Simulation summary

Formula	Symmetry	Theory	Modulus of rigidity [GPa]	Tensile modulus [GPa]
CaMg$_{15}$Ge$_{16}$AsN$_{31}$	No. 1	r²SCAN	86	216
Ti$_{4}$Fe$_{5}$Sb$_{4}$	No. 215	r²SCAN	62	159
Li$_{3}$Ir$_{8}$Ge$_{5}$	No. 221	PBEsol	97	256
ZnSiO3	Pnma	r2SCAN+rVV10	62	158
NiAlGe	No. 216	r²SCAN	59	155
Ho$_{3}$Ni$_{6}$Ga$_{2}$	No. 229	r²SCAN	60	152
FeNiSi$_{4}$	No. 123	r²SCAN	73	194
Y$_{2}$V$_{2}$O$_{7}$	No. 227	r2SCAN+U	97	253
SiPSe	No. 5	r2SCAN+rVV10	19	46
Tl$_{2}$Ba$_{5}$F$_{12}$	No. 166	r2SCAN+rVV10	16	42
tricopper antimonide (Cu$_{3}$Sb)	No. 220	r²SCAN	22	62
Co3Ni2Al3	P4/mmm	r²SCAN	94	239